Simulation summary

LiSrBO3 (space group P21/c), on the r2SCAN structure / evGW0 / theoretical band gap 7.9 eV; vs measured: LiSrBO3 (P21/c): optical gap = 5.81 eV (powder, sol-gel phosphor host, Gd-doped samples studied, diffuse reflectance)
Cs2SnI6 (space group Fm-3m), on the r2SCAN+rVV10 structure / evGW0 / theoretical band gap 1.7 eV
B1 RbF, with r2SCAN cell and atomic positions / an optimally tuned hybrid with spin-orbit coupling / theoretical band gap 10.7 eV; vs measured: band gap = 10.3 eV (rock salt, mostly low-temperature values)
monoclinic WO3 (space group P2_1/c), with r2SCAN cell and atomic positions / evGW0 / theoretical band gap 3.3 eV; vs measured: band gap = 2.75 eV (crystalline)
KAg2SbS3 (space group P-1) / HSE06, corrected for spin-orbit coupling / theoretical band gap 2.7 eV
Ce2O3 (space group P-3m1), on the r2SCAN+U structure / CAM-B3LYP / theoretical band gap 6.4 eV; vs measured: band gap = 2.4 eV
dimorphite (As4S3) / r²SCAN+rVV10 / theoretical band gap 2.1 eV
monoclinic WO2 (space group P21/c) / BEEF-vdW / theoretical band gap 0.0 eV